Task: estimate the HSE06 result for a neutral Pd-site vacancy in tetragonal MoPd4 in No. 87 (30-atom cell).
Answer: electronic density of states near the Fermi level (within about 0.4 eV) 0.584 states/eV per atom

Task: estimate the optB86b-vdW result for SnGeTe2 in Cm.
Answer: calculated lowest direct band-gap energy E_dir 0.180 eV

Task: estimate the r²SCAN result for a neutral Si antisite on the Co site in tetragonal FeCoHfSi2 in No. 119 (25-atom cell).
Answer: mean radial displacement of the defect's first coordination shell (positive outward) 0.128 angstrom and maximum host-atom displacement 0.134 angstrom

Q: What does LDA give for monoclinic Li3AlGa2O6(010) in No. 8 (4.6 Å film)?
A: The conduction band minimum below the vacuum level is 4.15 eV.